First-principles data

crystal & case & functional & remark & result \\
\hline
adsorbate-free InSb(110) & reaction H2O(g) → OH* + H* (dissociative adsorption; OH goes to the In atom and H to the Sb atom) at two bonded surface atoms (bare In and bare Sb), cell cross-section 1.80 nm² parallel to the surface & HSE06-D3(BJ)//r2SCAN+rVV10 & r2SCAN+rVV10 missed its lab check on barriers & E$_a$ (relative to the adsorbed state) 1.77 eV; relative energy of the transition state (zero = separated reactants) 1.07 eV; reverse barrier 0.56 eV \\
Ge(110) with a full layer of F, one on each top Ge atom & etch step (*Ge)(*GeF)2GeF + NH3(g) → (*Ge)(*GeF)2Ge(NH2) + HF(g) (NH3 replacing F), simulation cell with a 1.36 nm² cross-section parallel to the surface & RPBE//r2SCAN+rVV10 & r2SCAN+rVV10 missed its lab check on barriers & activation energy E$_a$, referenced to the adsorbed state 0.84 eV; apparent activation barrier relative to the separated reactants 0.37 eV; backward barrier from an intermediate 0.16 eV; overall energy barrier, desorption included (largest energy rise from any state to any later state) 0.84 eV \\